Calculated properties

compound, space group, method, remark, result
Ca2RhH6, Fm-3m, linear response in r2SCAN, -, electron-phonon coupling constant λ 0.26
LiIn3, P63/mmc, DFT (r2SCAN), -, magnetization M 0.00 Bohr magnetons per atom
Ag2InAlTe4, I-4, r2SCAN+rVV10, -, electron effective mass 0.12 m_e
SrPb2Cl6, P-62m, r2SCAN+rVV10, -, mean atomic volume 25.0 Å^3/atom
MgIrB, P6222, "r2SCAN, for the best-conducting or the mean polarisation", above a zero of ε1 at 0.26 eV that is too damped to count, lowest plasmon energy for the most conductive or the average polarisation 19.88 eV
HgPdPt3S5, C2, HSE06 with spin-orbit coupling, -, calculated bandgap 1.60 eV
ZrTi2O6, Imma, DFT (r2SCAN), -, mean atomic volume 11.2 Å^3/atom
CaHgO2, R-3m, DFT (r2SCAN), -, calculated bandgap 2.73 eV